We ran DFT-r2SCAN on Li3MgMo2Pd18 (I4mm) and found that its theoretical band gap is 0.00 eV.

We ran DFT-r2SCAN on MgHg₂Zn₂Se₅ (#20) and found that its theoretical band gap is 0.68 eV.

When Co5Ge3 (Cmmm) is calculated with GAM, the theoretical band gap is 0.00 eV.

We ran DFT-HSE06 on BaTiS₄ (#15) ((100) biaxial strain, ε = -2%) and found that its theoretical band gap is 2.30 eV.

When Ta₂NbGe₃C₆ (#156) is calculated with DFT-HSE06, the theoretical band gap is 0.00 eV.

When Pd₈Li (#139) is calculated with DFT-HSE06, the theoretical band gap is 0.00 eV.

We ran DFT-r2SCAN on CsHgScF6 (P312) (on the lattice of CsHgGaF6) and found that its theoretical band gap is 4.05 eV.

When ZrTaSn2S8 (P2/m) (-1.2% biaxial strain in the (100) plane) is calculated with SCAN+rVV10, the theoretical band gap is 0.00 eV.

We ran DFT-HSE06 on BaCaPb (Pnma) and found that its theoretical band gap is 0.61 eV.

We ran DFT-r2SCAN on Au3Ga (R3) and found that its theoretical band gap is 0.00 eV.

When Lu3CuGeS7 (P63) (at 5 GPa) is calculated with DFT-HSE06, the theoretical band gap is 2.82 eV.

When Ir₅CoAl₄ (#123) ((001) biaxial strain, ε = +1%) is calculated with SOGGA11, the theoretical band gap is 0.00 eV.